| crystal | symmetry | case | theory | remark | result |
|---|---|---|---|---|---|
| Y2Au2In | P4/mbm, no. 127 | - | HSE06 | - | density of states within about 0.4 eV of the Fermi level 0.488 states/eV per atom |
| W7Ag | Cmmm | (010) surface, 8.9 Å film | r2SCAN+rVV10+SOC | doubtful: it includes the strain energy of another functional's geometry | surface energy 3.5 J/m² |
| LaRu2GeN | Cmcm | neutral Ru vacancy, 30-atom cell, from the pure elements | optB88-vdW | doubtful: it includes the strain energy of another functional's geometry | defect formation energy 1.0 eV |
| Ta3W4N7 | P-6m2, no. 187 | - | PET-MAD-S 1.6 (machine-learned potential) | - | elastic constant C44 105.5 GPa; Poisson's ratio (Hill average) 0.300 |
| zircon-type hafnium orthosilicate | - | point defect Fe_Si, 1-in-8 replacement | r2SCAN | - | lattice constant a 6.595 Å; lattice constant c 6.015 Å; mean distance from the doped site to its 4 nearest neighbours 1.756 Å; change in volume per atom 1.120 % |
| Co2NiCuAl4 | Amm2 | neutral Al vacancy (site 1 of 2), 32-atom cell | PBEsol | - | density of states within about 0.4 eV of the Fermi level 0.551 states/eV per atom |
| Cd3ZnSe4 | P-43m, no. 215 | point defect V_Se^×, 32-atom supercell, referenced to the pure elements | HSE06 | doubtful: it includes the strain energy of another functional's geometry | defect formation energy 2.9 eV |
| Hf2RuGe2 | P4/mbm, no. 127 | (100) surface plane, film thickness 12.8 Å | MS-PBEl | - | work function 4.0 eV |
| Sr3Zn3Ga | P-1 | Hg substituting for Zn (next to 2 Zn), 1 in 12 | r2SCAN | - | density of states within about 0.4 eV of the Fermi level 0.623 states/eV per atom |
| HfCu2 | P6/mmm | (10-11) surface, 20.1 Å film | r2SCAN | - | mean distance to the nearest neighbour 2.526 Å; distance between the film's outermost nuclei 18.86 Å; shortest distance between two atoms 2.395 Å |
| Sc3Ir2Ga3 | P31m, no. 157 | point defect Hf_Sc, 1-in-9 replacement | vdW-DF-C09 | - | density of states within about 0.4 eV of the Fermi level 0.579 states/eV per atom |
| Hf2NbAl | Cmcm, no. 63 | point defect H_i^×, 32-atom simulation cell | HSE06 | - | density of states within about 0.4 eV of the Fermi level 0.670 states/eV per atom |
| TiMo8 | C2/m, no. 12 | (100) surface plane, film thickness 12.0 Å | r2SCAN | - | density of states within about 0.2 eV of the Fermi level 0.592 states/eV per atom |
| CoPSe | P21/c | - | r2SCAN+rVV10 | - | theoretical smallest direct gap 0.836 eV |
| MgNiAu6 | P4/mmm, no. 123 | point defect Co_Ni, 1-in-4 replacement | PBEsol | - | substitution energy 0.7 eV |
| Ti2WMoC4 | R3m, no. 160 | (11-20) surface plane, film thickness 6.1 Å | HSE06 | - | work function 4.1 eV |
| Cd2ZnS2Te | Cm, no. 8 | (010) surface plane, film thickness 6.2 Å | r2SCAN+SOC | - | electron affinity 3.7 eV |
| Ca2CdI6 | C2/m | sheet, 2 layers | rVV10 | - | electron affinity 4.2 eV |
| CoSe (cobalt monoselenide) | R-3m, no. 166 | two-dimensional crystal, layer count 4 | HSE06 | - | density of states within about 0.2 eV of the Fermi level 0.566 states/eV per atom |
| beta-RbCO2 | - | - | sX-LDA | - | theoretical band gap 4.6 eV |
| FeNiZn2 | P4mm | neutral Fe-on-Zn antisite (next to 4 Ni and 8 Zn), 32-atom cell | r2SCAN | - | density of states within about 0.4 eV of the Fermi level 0.476 states/eV per atom; spin polarisation near the Fermi level -39.37 %; largest spin moment on one atom 2.977 μB |
| zinc-blende BeSe | F-43m | Ir substituting for Be, 1 in 27 | MS0 | - | net spin moment of the cell 3.001 μB; largest spin moment on one atom 1.558 μB |
| InGa2Te2Se | Cm, no. 8 | two-dimensional crystal, 1L | PBEsol+D3 | - | mean electron mass 0.27 electron masses |
| InAl2As3 | Cmc21, no. 36 | (110) surface plane, film thickness 12.3 Å | PBEsol | - | ionization potential 5.2 eV |